At the r2SCAN on r2SCAN+rVV10 geometries level, intact adsorbed aniline on amorphous HfO₂ surface with OH at an areal density of 6.7 nm⁻² (adsorbate coverage of 0.84 per nm²) (remark: one small patch, and a learned potential made the glass) shows a ΔE_vac relative to the adsorbate-free surface of -0.46 eV.

According to ωB97M-V//ωB97X-D3(BJ), the gas-phase dissociation Mo(CO)4(SMe2)⁺ → Mo(CO)4 + Me2S⁺ (remark: not checked against measurements; far from the other functionals) has a dissociation energy D_0 of 2.93 eV.

According to PBEsol, a single Ru adatom on Si(100)-(2×1), with one F on each dimer atom (including any reaction with the surface) (remark: the same calculation in r2SCAN+rVV10 missed its lab check; an atom lies within the surface; it reacts with the surface, and a lower structure may well be missing) has a binding energy relative to the free atom (positive = bound) of 6.38 eV.

At the PBEsol level, the Σ7 (321)[-111] symmetric tilt grain boundary in CsCl-type IrAl (remark: not checked against measurements) shows a W_sep (work of separation) of 3.71 J m-2.

According to HSE06 on r2SCAN geometries, an O atom (neighbours Ga at 1.83 Å (which has 4 O), Zn at 1.93 Å (3 O), Zn at 2.01 Å (4 O); 3.04 Å from the defect) at interstitial H (charge -1; as H on metal; nearest metals Zn at 1.7 Å, Zn at 1.7 Å, Ga at 2.8 Å, Zn at 3.4 Å and Ga at 3.5 Å) in amorphous InGaZnO₄ (remark: such values missed their lab check; a learned potential made the glass; usually not the lowest form at this charge; includes a lasting rearrangement of the glass) has a ¹⁷O QCC (C_Q) of 4.99 MHz and a quadrupolar asymmetry of 0.64.

According to r2SCAN on HSE06 geometries, a calcium dopant on an indium site in c-In₂O₃ (charge +1, spin 1, on the In site with 6 O at a mean 2.18 Å, about Ci symmetry, nucleus: Ca with 6 O at 2.28 to 2.37 Å, part of the defect, 2.37 Å from the atom with the most spin) (remark: a lower, rearranged state exists; the isotropic part lacks core polarization) has an isotropic ⁴³Ca hyperfine coupling a of 2.43 MHz and an axial ⁴³Ca hyperfine coupling b (A∥ = a + 2b) of -0.14 MHz.

According to r2SCAN, the Lu adatom on the Al/Lu-terminated L1_2-Al₃Lu(111) surface (ideal truncation of the bulk crystal) (remark: not checked against measurements; this ideal face wouldn't be stable in equilibrium) has an effective formation energy E_f,eff at T = 300 °C, referenced to the stoichiometric bulk of 1.40 eV.

According to rev-vdW-DF2, the band of the Ge-H stretch of GeH bonded to Ge and two Si (one mode per cell) at the reacting site before the step Si-H* + HfCl4 → Si-HfCl3* + HCl on Si₀.₅Ge₀.₅(100)-(2×1):H (one H bonded to each dimer atom) (1.2 nm² surface cell) (remark: one random arrangement of the alloy) has an avg. bond length (stretching bonds) of 1.554 angstrom.

At the PBEsol (partly with r2SCAN force constants) level, c-BN shows a highest phonon frequency ν_max of 38.0 THz, a speed of sound of the slow TA branch averaged over all directions of 10.2 km s⁻¹, a fast S-wave velocity VS1 averaged over propagation directions of 11.1 km s⁻¹ and an orientation-averaged P-wave velocity VP of 16.2 km s⁻¹.

At the r2SCAN on HSE06 geometries level, a missing titanium atom in tetragonal TiSrO₃ (charge -3, spin 1/2, about C1 symmetry, nucleus: Sr with 12 O at 2.60 to 3.05 Å, 3.05 Å from the atom with the most spin, mean of 2 alike) (remark: this charge is never the stable one; some of the distortion may be the host's own; the isotropic part lacks core polarization) shows an isotropic hyperfine interaction constant A_iso for ⁸⁷Sr of 1.20 MHz and a ⁸⁷Sr anisotropic hyperfine coupling b (A∥ = a + 2b) of -0.15 MHz.

According to transition-state theory on optB88-vdW//r2SCAN+rVV10, the reaction [C2HN3]H* + RuO4 → [C2HN3]ORuO2(OH)* at a full inhibitor layer of 1,2,4-triazole (bound by triazole + NH2* → C2H2N3* + NH3; 3.4 per nm²), less one molecule per cell, on non-crystalline Si₃N₄ with 4.3 surface NH₂ and 4.3 surface NH per square nanometer (cell footprint 1.16 nm², gas pressure set to 10 Pa) (remark: not checked against measurements; its edge-sharing tetrahedra may be unusually reactive; one patch of a glass that a learned potential made; the slab has a lower form; with estimated vibrations) has an Arrhenius activation energy for reaction from the adsorbed state (250 °C) of 1.11 eV, a log10[k(250 °C)/s⁻¹] for the adsorbed precursor state reacting of 1.2, a common logarithm of the rate coefficient for the reverse process (per second) at 250 °C of -4.6 and a log10 of the reaction probability at 250 °C of -8.5.

According to CCSD(T)//PBE0-D3(BJ), the gas-phase reaction GaEt3(C2H4) → GaEt3 + C2H4 (remark: a ligand is only loosely held) has a ΔH_diss(298 K) of the bond of 25.8 kJ mol⁻¹.